Calculations on MoO2Cl2 adsorbed on clean (100)-oriented TiN surface (lateral cell area 1.16 nm², under 10 Pa of gas) with transition-state theory on r²SCAN+rVV10 (remark: not checked against measurements) yield a lg θ$_{eq}$ for molecular adsorption at 250 °C, with no reactions considered of 0.0. Calculations on tricarbonyl(trimethylenemethane)ruthenium adsorbed on a full inhibitor layer of butyl(dimethylamino)dimethylsilane (bound by SiMe2(nBu)(NMe2) + H* → SiC6H15* + C2H7N; 2.1 per nm²), less one molecule per cell, on a-SiO$_{2}$ with an OH site density of 4.1 sites/nm² (lateral cell area 1.45 nm², under 10 Pa of gas) with transition-state theory on HSE06-D3(BJ)//r²SCAN+rVV10 (remark: not checked against measurements; one patch of a glass that a learned potential made; the slab has a lower form; with estimated vibrations) yield a lg θ$_{eq}$ for molecular adsorption at 250 °C, with no reactions considered of -7.5. Calculations on tetrakis(dimethylamido)hafnium adsorbed on a full inhibitor layer of methanesulfonic acid (bound by MeSO3H + OH* → CH3SO3* + H2O; 4.2 per nm²), less one molecule per cell, on amorphous HfO2 with 6.7 OH per nm² (1.19 nm² cell, gas at 10 Pa) with transition-state theory on optB88-vdW//r²SCAN+rVV10 (remark: not checked against measurements; one patch of a glass that a learned potential made; the reference layer relaxed to a lower form; with estimated vibrations) yield a lg θ$_{eq}$ for molecular adsorption at 250 °C, with no reactions considered of -5.4. With transition-state theory on r²SCAN+rVV10, we obtain for (dimethylamino)trimethylsilane adsorbed on adsorbate-free (111) surface of CoSi$_{2}$ whose outermost trilayer is Si-Co-Si (lateral cell area 1.10 nm², under 10 Pa of gas) (remark: not checked against measurements) a lg θ$_{eq}$ for molecular adsorption at 250 °C, with no reactions considered of -5.3.